Computed values

We ran r2SCAN on an O atom (bonded to 1 In, 1 Ga and 1 Zn; 3.94 Å from the defect) at an O vacancy holding one H (charge +1; as H on metal; the missing O was bonded to 3 In; nearest metals In at 2.1 Å, In at 2.3 Å, In at 2.5 Å, Zn at 3.4 Å and In at 3.5 Å) in amorphous In-Ga-Zn oxide (In:Ga:Zn = 5:1:6) (remark: such values missed their lab check; a learned potential made the glass) and found that its electric quadrupole coupling constant C_Q of the O-17 nucleus is 2.69 MHz and its asymmetry parameter η of the electric field gradient tensor is 0.81.

When an O atom (bonded to 1 In and 3 Zn at 1.96 to 2.22 Å) in amorphous InZnO_x (In/Zn = 1/3) (quenched structure 5, no defects) is calculated with r2SCAN (remark: such values missed their lab check; a learned potential made the glass; the sign means little, as η is near 1), the electric quadrupole coupling constant C_Q of the O-17 nucleus is -1.80 MHz and the asymmetry parameter η of the electric field gradient tensor is 0.97.